Within BEEF-vdW on rev-vdW-DF2 geometries, an ordered monolayer of the amine C18H39N (R-NH2 → RNH2*, R = octadecyl) on clean Co(0001) single-crystal surface (packing density 3.81 molecules/nm², 1 per supercell) (remark: not checked against measurements; uncertain by about 0.2 μB) is found to have a change in spin moment of the ferromagnetic slab upon adsorption of -0.2 μB per molecule.